Calculated properties

monoclinic Ge2 Mo1 Si4 Ta2 (C2), 12 GPa
functional: r2SCAN
density of states N(E) averaged over approximately E$_{F}$ ± 0.2 eV: 0.289 states/eV per atom